Computed values

Crystal  System  Method  Remark  Result
gaseous Mo(C4H6)(CO)3  name: (butadiene)tricarbonylmolybdenum  PBE0-D3(BJ)//ωB97X-D3(BJ)  not checked against measurements  vertical ionisation energy (VIE) 7.74 eV; ionization energy (adiabatic) 7.47 eV; vertical EA 1.38 eV; adiabatic electron affinity 1.72 eV; E(neutral) − E(anion) at the anion's equilibrium geometry 1.98 eV
gaseous Zn(SMe)  name: (methanethiolato)zinc  CCSD(T)//ωB97X-D3(BJ)  not checked against measurements  vertical ionisation energy (VIE) 7.81 eV; ionization energy (adiabatic) 7.76 eV; vertical EA 1.51 eV; adiabatic electron affinity 1.71 eV; E(neutral) − E(anion) at the anion's equilibrium geometry 1.99 eV
gaseous ZnBr  name: zinc monobromide  CCSD(T)//ωB97X-D3(BJ)  not checked against measurements  vertical ionisation energy (VIE) 8.73 eV; ionization energy (adiabatic) 8.64 eV; vertical EA 1.99 eV; adiabatic electron affinity 2.24 eV; E(neutral) − E(anion) at the anion's equilibrium geometry 2.70 eV
gaseous Hf(MeCp)Me(OMe)  name: methoxo(methyl)(methylcyclopentadienyl)hafnium  PBE0-D3(BJ)//ωB97X-D3(BJ)  not checked against measurements  vertical ionisation energy (VIE) 5.87 eV; ionization energy (adiabatic) 5.70 eV; vertical EA 0.04 eV